Simulation summary

| Crystal | Symmetry | Case | Functional | Remark | Result |
|---|---|---|---|---|---|
| Cs₆OCl₄ | R3̄c, #167 | electrons | HSE06+SOC | - | peak relaxation-time-normalized power factor at 300 K 2.6 ×10¹⁰ W/(m K² s); peak relaxation-time-normalized power factor at 600 K 7.1 ×10¹⁰ W/(m K² s); peak relaxation-time-normalized power factor at 900 K 13 ×10¹⁰ W/(m K² s) |
| SrInAsO | P6₃mc, #186 | - | r²SCAN | signs depend on the cell's orientation | piezoelectric coefficient d15 15.9 pC/N; piezoelectric coefficient d31 3.9 pC/N; piezoelectric coefficient d33 -5.1 pC/N |
| Hf5Si4 | P41212 | at 300 K | r²SCAN | metallic, and in good metals electrons carry most of the heat; the lattice part leaves out scattering by electrons, so may be too high | a-axis phonon thermal conductivity κph 10 W/mK; b-direction phonon thermal conductivity kph 10 W/mK; κL,c 7.6 W/mK |
| ordered Mg₀.₅Zn₀.₅Te | R3m, #160 | electrons | HSE06+SOC | - | peak relaxation-time-normalized power factor at 300 K 1.6 ×10¹⁰ W/(m K² s); peak relaxation-time-normalized power factor at 600 K 4.3 ×10¹⁰ W/(m K² s); peak relaxation-time-normalized power factor at 900 K 13 ×10¹⁰ W/(m K² s) |